Simulation summary

crystal & symmetry & theory & formation energy [eV per atom] \\
\hline
CsCaZrF$_{7}$ (cesium calcium zirconium fluoride) & Cmcm & r2SCAN & -3.97 \\
SrCa$_{2}$Ag intermetallic & P4/mmm & r2SCAN & -0.12 \\
TaWCr$_{4}$ intermetallic & F-43m & r2SCAN & 0.17 \\
Rb$_{4}$NaCd$_{3}$F$_{12}$ (rubidium sodium cadmium fluoride) & Im-3m & r2SCAN & -2.64 \\
KSbTeO$_{6}$ & P312 & r2SCAN & -1.50 \\
Sr$_{2}$Ag$_{3}$In$_{2}$ intermetallic & Cmcm & r2SCAN & -0.36 \\
KLiSr2I6 & R3 & r2SCAN+rVV10 & -1.74 \\
Na2PbNiO4 & P2/m & r2SCAN+U & -1.46 \\
Ni2ZnSi & Fm-3m & r2SCAN & -0.37 \\
Y2TaIr3 & P63/mmc & r2SCAN & -0.91 \\
Nb2Cr3Al & R-3m & r2SCAN & -0.03 \\
Y$_{6}$BiP$_{2}$Te$_{3}$ & C2/m & r2SCAN+rVV10 & -1.66 \\
Au$_{8}$Zn$_{3}$Al$_{2}$ intermetallic & Cmmm & r2SCAN & -0.23 \\
La$_{2}$MgNi$_{2}$ intermetallic & Cmmm & r2SCAN & -0.26 \\
ordered Rb$_{0.5}$Na$_{0.5}$InBr$_{4}$ & I-4m2 & r2SCAN+rVV10 & -1.24 \\
Rb$_{3}$BaAc$_{2}$O$_{6}$ (rubidium barium actinium oxide) & C2/m & r2SCAN & -2.43 \\
SrIn$_{7}$Sn$_{4}$ intermetallic & P-1 & r2SCAN & -0.11 \\
Pt2In2O7 & Fd-3m & r2SCAN & -1.29 \\
La$_{2}$Pt$_{5}$Ga$_{3}$ intermetallic & Ibam & r2SCAN & -1.04 \\
Na2CdThS4 & P2/m & r2SCAN & -1.60 \\
h-FeScO$_{3}$ & - & r2SCAN+U & -2.80 \\
CuAu$_{2}$ZnAl intermetallic & P2$_{1}$/m & r2SCAN & -0.24 \\
PtInSb (platinum indium antimonide) & F-43m & r2SCAN & -0.46 \\
CrRhIr6 & P4/mmm & r2SCAN & -0.12 \\
Mg$_{2}$ZnIn$_{8}$ intermetallic & P4/mmm & r2SCAN & -0.03 \\
MnRhTiO6 & P-31c & r2SCAN+U & -1.94 \\
Ra$_{2}$LaCu$_{2}$TaO$_{8}$ & P4/mmm & r2SCAN+U & -2.67 \\
CsRbTlF$_{3}$ (cesium rubidium thallium fluoride) & P2$_{1}$/m & r2SCAN & -2.48 \\
Zr$_{2}$V$_{3}$Ir intermetallic & P6$_{3}$/mmc & r2SCAN & -0.45 \\
AgSn2 & I4/mmm & r2SCAN & 0.17 \\
VNi$_{6}$Zn$_{5}$ intermetallic & Cmmm & r2SCAN & -0.22 \\
Mg$_{2}$CrPd$_{9}$ intermetallic & P4/mmm & r2SCAN & -0.36 \\